DFT results

[r²SCAN+rVV10] ReV2S2Se4 (P3m1): crystal density = 6.058 g cm⁻³, mean NN distance = 2.455 Å, cell parameter a = 3.306 Å, cell parameter along the c axis = 19.35 Å, ⟨d⟩ from the V site to its 6 NNs = 2.484 Å
[r2SCAN meta-GGA] PuAl3 (Pm-3m), +3% biaxial strain in the (001) plane (remark: doubtful: the result may have an error that comes from the set-up or the analysis): max. atomic spin moment m_s = 4.927 μ_B
[GGA-PBEsol] Zn₄S₃Se (P4̄m2): average volume per atom = 20.0 Å³ per atom
[PBEsol+D3] C₇H₉N (C2/c): calculated lowest direct bandgap = 3.885 eV
[GFN1-xTB (tight binding)] WZrS₄ (Cmm2) (remark: doubtful: it relaxed to a cell whose proportions differ from the given one's by over 8%): lowest zone-centre optic mode frequency (negative when imaginary) = 92.12 cm⁻¹
[DFT-LDA] RbKAuAs (P2₁/m): calculated lowest direct bandgap = 0.895 eV
[SevenNet-l3i5 (machine-learned potential)] Cr₆AgSe₈ (R3̄): incompressibility = 58 GPa
[r²SCAN+rVV10] Zr₃PtS₆Se₂ (P3m1): heat of formation = -1.47 eV/atom